First-principles data

orthorhombic Sr3Cu2Ge3 [Cmcm, no. 63], (010) slab, 11.4 Å thick film; GGA-PBEsol; vacuum work function: 3.13 eV
monoclinic Y2Rh2Zn [C2/c, no. 15], (100) slab, 14.3 Å thick film; HSE12s; vacuum work function: 3.30 eV
tetragonal Co3Pt4Ni [I4/mmm, no. 139], (100) slab, 3.8 Å thick film; GGA-PBEsol; vacuum work function: 5.37 eV
tetragonal HfTaSi [P4/nmm, no. 129], (100) slab, 7.6 Å thick film; DFT-LDA; vacuum work function: 3.94 eV
ScIrGa [Pnma], (100) surface, 6.3 Å film; HISS; vacuum work function: 3.15 eV
rutile-type tungsten dioxide, (101) slab, 4.7 Å thick film; r²SCAN+SOC; vacuum work function: 3.87 eV; vs measured: WO2 (P21/c): work function = 4.95 eV
rhombohedral TiCu2Al4 [R3m, no. 160], (11-20) slab, 5.6 Å thick film; GGA-PBEsol; vacuum work function: 4.06 eV
tetragonal Zr4Al [I4/m, no. 87], (110) slab, 19.8 Å thick film; r²SCAN; vacuum work function: 3.35 eV
Ba2Ag, thin (100)-oriented layer, thickness ≈ 12 Å, Cd substituted for the outermost Ag; GGA-PBEsol; vacuum work function: 2.78 eV
tetragonal Ba3Mg2 [P4/mmm, no. 123], (110) slab, 12.1 Å thick film; r²SCAN; vacuum work function: 2.42 eV
cubic Ni2CuSb [Fm-3m, no. 225], (110) slab, 6.3 Å thick film; BLYP; vacuum work function: 4.13 eV
Mo3IrPt2 [P2/m], (100) surface, 9.7 Å film; HSE; vacuum work function: 5.11 eV